PET-OMat-S (machine-learned potential) predicts that BiSbCl8 (Immm, No. 71) (remark: doubtful: it includes the strain energy of another functional's geometry) has an E_mix (ref. SbCl4 and BiCl4, both Cmmm) of -24.46 meV atom⁻¹.